{"compound": "rhombohedral Ta2Nb5Ni6", "space_group": "R-3m", "method": "r²SCAN", "formation energy [eV per atom]": -0.23}